Computed values

bare Ru(0001) surface relative to amorphous SiO2 with 4.1 OH nm⁻², initial uptake of (1-ethyl-1,4-cyclohexadiene)(ethylbenzene)ruthenium after the inhibitor aniline (100 Pa; a full layer wherever it stays), precursor at 10 Pa; transition-state theory on optB88-vdW//r²SCAN+rVV10 (no better than guessing on published processes) (remark: r2SCAN+rVV10 missed its lab check on sticking probabilities; first steps on ideal surfaces, not a film's selectivity; one patch of a glass that a learned potential made; the reference surface relaxed to a lower form; the slab has a lower form; this approach missed its lab check on selectivity; uptake on Ru(0001) is rough; uptake on SiO2 is rough); log10 of the uptake selectivity for Ru(0001) over SiO2 (ratio of rates) at 150 °C -6.7